Computed values

## amorphous TiO2 with 4.1 OH per nm², reaction O-H* + Ru(tmm)(CO)3 → O-Ru(CO)3(tmm·H)* (Ru(tmm)(CO)3 = tricarbonyl(trimethylenemethane)ruthenium) at a full inhibitor layer of pyridine (bound by pyridine + H* → C5H6N*; 1.4 per nm²), 1.46 nm² cell, gas at 10 Pa
transition-state theory on r²SCAN+rVV10 results
remark: not checked against measurements; a higher saddle may lie on the way; an unconfirmed saddle; one patch of a glass that a learned potential made; the reference layer relaxed to a lower form; with estimated vibrations
kB T² d ln k/dT for the reaction from the adsorbed state at 250 °C: 0.99 eV
log10 of the pre-exponential factor for the reaction from the adsorbed state in s⁻¹ at 250 °C: 13.4
log10 of the rate constant from the adsorbed state in s⁻¹ at 250 °C: 3.9
lg(k_rev/s⁻¹), T = 250 °C: 6.8
log10 of the forward rate per site in s⁻¹ at 250 °C, ignoring the reverse reaction: -3.4

## OH⁻ attack on a Ge(SiH₃)₂F-SiH₃ cluster representing SiGe with Ge–Si bond rupture in aqueous medium, explicit solvation by 3 further H2O, 1 mol dm⁻³ etchant, by an associative mechanism
ωB97M-V/C-PCM//B3LYP-D4 results
remark: this method missed its lab check
Gibbs free energy change from the separated reactants to the product complex at 25 °C: -27.7 kJ mol⁻¹